First-principles data

With r²SCAN, we obtain for the As_Si–Cl_i pair in diamond cubic silicon (Fd-3m, cubic) (M_tot = 1 μ_B at q = +1, M_tot = 0 μ_B at q = 0, metastable state at q = +1) (remark: it has rearranged away from the named sites; one charge is never the lowest (negative U); one charge would lose its carrier to a band) a configuration coordinate displacement ΔQ for the +1/0 transition of 3.09 amu^½ Å and a largest atom displacement on changing charge state, +1/0 of 0.30 Å.
With HSE06, we obtain for an H atom in an interstitial position near the boundary between monoclinic ZrO2(001) and amorphous SiO2 (host a-SiO2, depth from interface 1: 0.4 Å, bonded neighbors: 1 O at q = +1, 2 Zr at q = -1) (remark: one site in one model; its depth differs with its charge; this method missed its lab check; includes rebonding) a configuration coordinate displacement ΔQ for the +1/-1 transition of 6.3 amu^½ Å.
With DD-r2SCAN, we obtain for Ti on Hf's site next to interstitial N in monoclinic HfO2 (P21/c) (net spin 1 μB at charge +2 and 0 μB at charge +1) a configuration coordinate displacement ΔQ for the +2/+1 transition of 3.38 amu^½ Å and a largest atom displacement on changing charge state, +2/+1 of 0.51 Å.
Calculations on an O vacancy defect near the Si(001)–nitrided SiO2 interface (at a depth of 4.0 Å in amorphous SiO2 from interface 1, 2-fold coordinated by Si) with HSE06 (remark: one site in one model; one charge is only metastable; this method missed its lab check; includes rebonding) yield a configuration coordinate displacement ΔQ for the +1/0 transition of 11.3 amu^½ Å.
Calculations on the Be_Ga–Ca_Ga pair in wurtzite gallium nitride (net magnetization 0 μB (q = 0), 1 μB (q = -1)) with HSE06 yield a configuration coordinate displacement ΔQ for the 0/-1 transition of 5.04 amu^½ Å and a largest atom displacement on changing charge state, 0/-1 of 0.76 Å.
With r²SCAN, we obtain for Mo on Ga's site in zinc-blende GaP (F-43m) (net spin 2 μB at charge +1 and 1 μB at charge 0) a configuration coordinate displacement ΔQ for the +1/0 transition of 0.98 amu^½ Å and a largest atom displacement on changing charge state, +1/0 of 0.03 Å.
Calculations on Ag_Zn in zinc blende ZnS (F-43m, cubic) (net magnetization 2 μB (q = +1), 1 μB (q = 0)) with HSE06 yield a configuration coordinate displacement ΔQ for the +1/0 transition of 2.15 amu^½ Å and a largest atom displacement on changing charge state, +1/0 of 0.09 Å.
With DD-r2SCAN, we obtain for vanadium (V, which isn't a vacancy) on Si's site next to a vacancy of C in 4H-SiC (P63mc) (on the hexagonal site of C and the quasi-cubic site of Si, net spin 0 μB at charge -1 and 1 μB at charge -2, in a metastable form at charge -1) (remark: may be a broken-symmetry spin state) a configuration coordinate displacement ΔQ for the -1/-2 transition of 1.22 amu^½ Å and a largest atom displacement on changing charge state, -1/-2 of 0.13 Å.
Calculations on Be on Al's site next to a vacancy of N in wurtzite AlN (P63mc) (net spin 1 μB at charge +1 and 0 μB at charge 0) with HSE06 yield a configuration coordinate displacement ΔQ for the +1/0 transition of 2.34 amu^½ Å and a largest atom displacement on changing charge state, +1/0 of 0.33 Å.
With DD-r2SCAN, we obtain for Mn on a lattice site in cubic diamond (carbon) (total magnetization (μB): 1 for q = 0, 0 for q = -1) a configuration coordinate displacement ΔQ for the 0/-1 transition of 0.17 amu^½ Å and a largest atom displacement on changing charge state, 0/-1 of 0.01 Å.
With HSE06, we obtain for the Vac_In–Vac_O pair in c-indium oxide (on In bonded to 6 O at 2.19 Å on average, magnetization 1 μB per cell at charge 0 and 0 μB per cell at charge -1) (remark: one charge is never the lowest (negative U)) a configuration coordinate displacement ΔQ for the 0/-1 transition of 3.18 amu^½ Å and a largest atom displacement on changing charge state, 0/-1 of 0.16 Å.
With HSE06, we obtain for the P_Si–O_i pair in β-silicon nitride (M_tot = 0 μ_B at q = +1, M_tot = 1 μ_B at q = 0, metastable state at q = +1) (remark: it has rearranged away from the named sites; the pair isn't bound at some charges) a configuration coordinate displacement ΔQ for the +1/0 transition of 4.00 amu^½ Å and a largest atom displacement on changing charge state, +1/0 of 0.75 Å.